Calculated properties

Within WC, AlLaZn (P4/nmm) is found to have a calculated band gap of 0.00 eV.
HfMoN4Zr2 (Pmmm) was studied in sX-LDA, where its calculated band gap equals 0.00 eV.